First-principles data

Task: estimate the N12 result for tetragonal intermetallic TiCu4Al3 (space group P4/mmm, no. 123).
Answer: theoretical electronic band gap 0.00 eV

Q: What does rev-vdW-DF2 give for rock-salt tantalum monocarbide (under biaxial strain of +0.8% in the (110) plane)?
A: The theoretical electronic band gap is 0.00 eV.

Task: estimate the r²SCAN result for tetragonal intermetallic BaAu2In2 (space group I4/mmm, no. 139).
Answer: theoretical electronic band gap 0.00 eV

Task: estimate the HSE06 result for rhombohedral Ga7NP6 (space group R3m, no. 160).
Answer: theoretical electronic band gap 0.43 eV